First-principles data

Q: What does DFT (r2SCAN) give for PtCo₂Nb (space group #123)?
A: The bulk modulus is 245 GPa.